[r2SCAN] In₄Au₃Ca₂Si₂ in Cmmm: ΔH_f = -0.5 eV per atom